hexagonal Zr2Ti3Al (P-62c, no. 190), neutral Ti-on-Zr antisite, 36 atoms/cell
functional: r²SCAN
density of states within about 0.4 eV of the Fermi energy: 1.112 states/eV per atom

tetragonal Ta3Nb2 (I4/mmm, no. 139), neutral Nb-on-Ta antisite (next to 8 Nb), 25 atoms/cell
functional: r2SCAN+SOC
density of states within about 0.4 eV of the Fermi energy: 1.331 states/eV per atom

γ-VH2, Mo substitutional on vanadium, 1 in every 16 substituted
functional: r²SCAN
density of states within about 0.4 eV of the Fermi energy: 0.502 states/eV per atom

tetragonal Ti5Fe4Ga (P4/mmm, no. 123), neutral Ga monovacancy, 40 atoms/cell
functional: r²SCAN
density of states within about 0.4 eV of the Fermi energy: 0.464 states/eV per atom